First-principles data

formula  symmetry  system  functional  result
tetragonal Ga$_4$InSb$_5$  I$\bar{4}$, tetragonal  -  HISS+SOC  calculated band-gap energy 0.66 eV
Sr6AlSb2  P-62m  (10-10) surface, 14.9 Å film  DFT (r2SCAN)  work function 2.63 eV